Calculated properties

[LDA] AgCoSb2 (space group P-3m1): density of states within about 0.2 eV of the Fermi level = 0.644 states/eV per atom, mean Fermi velocity = 4.735 10⁵ m/s, shear modulus (Hill average) = 39.60 GPa, Young's modulus (Hill average) = 106.2 GPa, elastic constant C11 = 166.9 GPa, elastic constant C12 = 89.94 GPa
[r²SCAN] Ge5Sn7 (space group Pmm2) (remark: doubtful): density of states within about 0.4 eV of the Fermi level = 0.072 states/eV per atom
[r²SCAN] rock-salt lead(II) telluride(001), 19.3 Å slab: electron affinity = 3.46 eV; vs experiment: PbTe (Fm-3m): electron affinity 4.6 eV
[WC] CGeSiSn (space group P3m1): calculated band gap = 0.00 eV
[GGA-PBE] tungsten trisulphide (WS3) (space group Imma), neutral tungsten vacancy (V(W)), 32-atom supercell: density of states within about 0.4 eV of the Fermi level = 0.520 states/eV per atom
[GGA-PBE] AgAu2Sn (space group P-6m2), aluminum at the tin position (Al(Sn)), 1/8 substitution: density of states within about 0.4 eV of the Fermi level = 0.414 states/eV per atom
[HSE] corundum-type rhodium sesquioxide(0001), 7.0 Å slab (remark: doubtful: the step to a band edge, which was taken from another method's bands, may not hold here): calculated band gap = 1.73 eV; vs experiment: bulk Rh2O3 (I, R-3c): band gap 1.4 eV
[GGA-PBEsol] CoOPtSe(11-20) (space group R3m), 9.2 Å slab: surface energy = 0.68 J/m2